{"formula": "Rb2AsOF5", "sg": "#107", "case": "biaxially strained by +0.5% in the (110) plane", "xc": "HISS", "calculated smallest direct gap [eV]": 6.519}